## NiZrF6 [Fm-3m]
r2SCAN+U results
distance between the nearest nickel and fluorine atoms: 1.99 Å
distance between the nearest zirconium and fluorine atoms: 2.01 Å